Calculated properties

HSE06 gives the Li(Ga) defect in wurtzite GaN (charge 0, spin 1, about Cs symmetry, nucleus: Ga with 4 N at 1.91 to 1.96 Å, 3.84 Å from the atom with the most spin, mean of 2 alike) (remark: the isotropic part lacks core polarization) a ⁶⁹Ga isotropic hyperfine coupling of -5.78 MHz and a Ga-69 dipolar hyperfine constant A_dip (A∥ = A_iso + 2A_dip) of 0.64 MHz.